Crystal, System, Theory, Remark, Result
amorphous SiO2 with 4.1 OH per nm², "reaction O-H* + Ru(cymene)(chd) → O-Ru(chd)(cymene·H)* (Ru(cymene)(chd) = (1,3-cyclohexadiene)(p-cymene)ruthenium) at a full inhibitor layer of (dimethylamino)trimethylsilane (bound by SiMe3(NMe2) + H* → SiC3H9* + C2H7N; 2.8 per nm²), less one molecule per cell,, 1.45 nm² cell, gas at 10 Pa", transition-state theory on r²SCAN+rVV10, "not checked against measurements; one patch of a glass that a learned potential made; the product can fall back, so it assumes a further step that takes 1 s; the slab has a lower form; with estimated vibrations", "log₁₀ of the net reaction rate per surface site (s⁻¹) at 150 °C, side reactions ignored -22.0; log₁₀ of the net reaction rate per surface site (s⁻¹) at 250 °C, side reactions ignored -20.9; log₁₀ of the net reaction rate per surface site (s⁻¹) at 350 °C, side reactions ignored -20.2"
clean Ru(0001), "reaction Hf(NEtMe)4 → C12H31HfN4* + H* (by C-H scission; Hf(NEtMe)4 = tetrakis(ethylmethylamido)hafnium), 1.01 nm² periodic slab, gas held at 10 Pa", transition-state theory on rev-vdW-DF2//r²SCAN+rVV10, this method missed its lab check on sticking probabilities; crowded by its periodic images, "log₁₀ of the net reaction rate per surface site (s⁻¹) at 150 °C, side reactions ignored 4.1; log₁₀ of the net reaction rate per surface site (s⁻¹) at 250 °C, side reactions ignored 4.1; log₁₀ of the net reaction rate per surface site (s⁻¹) at 350 °C, side reactions ignored 4.0; log₁₀ of the net reaction rate per surface site (s⁻¹) at 450 °C, side reactions ignored 4.0"